With HSE06, we obtain for interstitial H near the Al₂O₃/Ge(001) interface (0.9 Å into the amorphous Al2O3 from interface 1, the upper (001) face of Ge against Al2O3, bonded to 1 O at charge +1, bonded to 1 O at charge -1) (remark: one site in one model; shallow levels aren't counted; includes a wider rearrangement of the stack; the H stays a proton, with its electrons on the stack's own atoms) a preferred charge state for a Fermi level at the Ge valence-band edge of 1 e and a stable charge state at the Ge CBM of -1 e.